Simulation summary

monoclinic Zn2FeEr (C2, monoclinic)
functional: r²SCAN
ρ_calc: 8.81 g/cm^3
formation energy with respect to competing phases: 95 meV per atom
total density of states (TDOS) at EF: 0.40 per eV per atom

Cu2Co3SnS8 (R-3m)
functional: r2SCAN+rVV10
ρ_calc: 4.97 g/cm^3
cohesive energy: 4.17 eV/atom
total density of states (TDOS) at EF: 0.465 per eV per atom

tetragonal SiB24C (P-4n2, tetragonal)
functional: r²SCAN
ρ_calc: 2.54 g/cm^3
formation energy with respect to competing phases: 0 meV per atom
cohesive energy: 6.23 eV/atom

NiBBi (P-1)
functional: r2SCAN+rVV10
ρ_calc: 9.53 g/cm^3
formation energy with respect to competing phases: 101 meV per atom
cohesive energy: 4.66 eV/atom
total density of states (TDOS) at EF: 0.36 per eV per atom

hexagonal Cr3Ti3Ge2Si (P-62m, hexagonal)
functional: r²SCAN
ρ_calc: 5.96 g/cm^3
formation energy with respect to competing phases: -6 meV per atom
cohesive energy: 4.61 eV/atom
total density of states (TDOS) at EF: 0.38 per eV per atom

HfMnSn2 (P-3m1)
functional: r²SCAN
ρ_calc: 8.53 g/cm^3
formation energy with respect to competing phases: 155 meV per atom
cohesive energy: 4.10 eV/atom
total density of states (TDOS) at EF: 0.36 per eV per atom

Bi2IrTe5 (P-1)
functional: r2SCAN+rVV10
ρ_calc: 8.06 g/cm^3
formation energy with respect to competing phases: 54 meV per atom
cohesive energy: 3.39 eV/atom
total density of states (TDOS) at EF: 0.20 per eV per atom

triclinic NiGeRuO5 (P-1, triclinic)
functional: r2SCAN+U
ρ_calc: 6.52 g/cm^3
formation energy with respect to competing phases: 40 meV per atom
total density of states (TDOS) at EF: 0.16 per eV per atom

orthorhombic Fe3Ba2O7 (Cmc21, orthorhombic)
functional: r²SCAN
ρ_calc: 4.01 g/cm^3
formation energy with respect to competing phases: 150 meV per atom
cohesive energy: 5.23 eV/atom

rhombohedral BiAu4SrBaCs3 (R3m, rhombohedral)
functional: r2SCAN+rVV10
ρ_calc: 7.77 g/cm^3
formation energy with respect to competing phases: 114 meV per atom
cohesive energy: 2.99 eV/atom
total density of states (TDOS) at EF: 0.00 per eV per atom

orthorhombic Ca2SiO4 (dicalcium silicate) (Pna21, orthorhombic)
functional: r²SCAN
ρ_calc: 3.17 g/cm^3
formation energy with respect to competing phases: 21 meV per atom
cohesive energy: 6.19 eV/atom
experiment: density = 3.14 g/cm³ (α'L)

monoclinic Y2Ba2S5 (C2/m, monoclinic)
functional: r²SCAN
ρ_calc: 4.01 g/cm^3
cohesive energy: 5.39 eV/atom

monoclinic Ir2MnO5 (Cc, monoclinic)
functional: r2SCAN+U
ρ_calc: 10.13 g/cm^3
formation energy with respect to competing phases: 147 meV per atom
total density of states (TDOS) at EF: 0.33 per eV per atom

triclinic MoAgPO4F2 (P-1, triclinic)
functional: r2SCAN+rVV10
ρ_calc: 4.74 g/cm^3
formation energy with respect to competing phases: 43 meV per atom
cohesive energy: 4.99 eV/atom
total density of states (TDOS) at EF: 0.03 per eV per atom

Tl2PoTe3 (P-3m1)
functional: r2SCAN+rVV10
ρ_calc: 8.05 g/cm^3
formation energy with respect to competing phases: 1 meV per atom
cohesive energy: 2.63 eV/atom
total density of states (TDOS) at EF: 0.07 per eV per atom

hexagonal Ti2OSe2 (P63/m, hexagonal)
functional: r2SCAN+rVV10
ρ_calc: 5.00 g/cm^3

triclinic LaGeNbSe5 (P1, triclinic)
functional: r2SCAN+rVV10
ρ_calc: 5.64 g/cm^3
formation energy with respect to competing phases: 55 meV per atom
cohesive energy: 4.73 eV/atom
total density of states (TDOS) at EF: 0.23 per eV per atom

monoclinic WZrO4 (C2/c, monoclinic)
functional: r²SCAN
ρ_calc: 8.56 g/cm^3
formation energy with respect to competing phases: 185 meV per atom
cohesive energy: 6.91 eV/atom
total density of states (TDOS) at EF: 0.08 per eV per atom

triclinic FeY2S4 (P-1, triclinic)
functional: r2SCAN+rVV10
ρ_calc: 4.01 g/cm^3
formation energy with respect to competing phases: 50 meV per atom
cohesive energy: 5.54 eV/atom
total density of states (TDOS) at EF: 0.17 per eV per atom

trigonal CuNiW2 (P-3, trigonal)
functional: r²SCAN
ρ_calc: 15.12 g/cm^3
formation energy with respect to competing phases: 65 meV per atom
cohesive energy: 6.08 eV/atom
total density of states (TDOS) at EF: 0.51 per eV per atom

carbon dioxide-III (Cmce, orthorhombic)
functional: optB86b-vdW
ρ_calc: 1.67 g/cm^3
formation energy with respect to competing phases: 6 meV per atom
experiment: CO2 (solid, Pa-3): density = 1.54 g/cm³ (194.7 K, initial density of shock-experiment sample)

trigonal HfLaO (P-3, trigonal)
functional: r²SCAN
ρ_calc: 9.61 g/cm^3
formation energy with respect to competing phases: 59 meV per atom
cohesive energy: 6.36 eV/atom
total density of states (TDOS) at EF: 0.56 per eV per atom

monoclinic FeBF5 (C2/c, monoclinic)
functional: r2SCAN+U
ρ_calc: 2.93 g/cm^3
formation energy with respect to competing phases: 5 meV per atom

monoclinic CrP2N5 (P21/c, monoclinic)
functional: r2SCAN+rVV10
ρ_calc: 3.40 g/cm^3
formation energy with respect to competing phases: 5 meV per atom
cohesive energy: 4.89 eV/atom

monoclinic WMn2O7 (P21/c, monoclinic)
functional: r2SCAN+U+rVV10
ρ_calc: 6.75 g/cm^3
formation energy with respect to competing phases: 85 meV per atom

K4BN2Cl (P321)
functional: r²SCAN
ρ_calc: 1.93 g/cm^3
formation energy with respect to competing phases: 53 meV per atom
cohesive energy: 3.49 eV/atom

orthorhombic GaCuCs4Se4 (I222, orthorhombic)
functional: r2SCAN+rVV10
ρ_calc: 4.70 g/cm^3
formation energy with respect to competing phases: 21 meV per atom
cohesive energy: 3.25 eV/atom

cubic Ni7O8 (Fm-3m, cubic)
functional: r2SCAN+U
ρ_calc: 6.27 g/cm^3
formation energy with respect to competing phases: -15 meV per atom

LaNbSe4 (P-1)
functional: r2SCAN+rVV10
ρ_calc: 6.40 g/cm^3
formation energy with respect to competing phases: 71 meV per atom
cohesive energy: 5.09 eV/atom
total density of states (TDOS) at EF: 0.27 per eV per atom

monoclinic Ni2YC2 (Pm, monoclinic)
functional: r²SCAN
ρ_calc: 6.48 g/cm^3
formation energy with respect to competing phases: 37 meV per atom
cohesive energy: 6.06 eV/atom
total density of states (TDOS) at EF: 0.43 per eV per atom

Li9Ca2MgOF13 (I4/mmm)
functional: r²SCAN
ρ_calc: 2.90 g/cm^3
formation energy with respect to competing phases: 29 meV per atom
cohesive energy: 4.70 eV/atom

monoclinic YSbSe4 (Pc, monoclinic)
functional: r2SCAN+rVV10
ρ_calc: 5.56 g/cm^3
formation energy with respect to competing phases: -5 meV per atom
cohesive energy: 4.05 eV/atom